compound & space group & case & method & result \\
\hline
CGe4Si4Sn & R3m, No. 160 & pressure: 4 GPa & DFT (PBEsol) & volume change -4.500 % \\
AlOCl (aluminum oxychloride) & - & two-dimensional (2D) nanosheet & PW91 & electron affinity χ 1.99 eV \\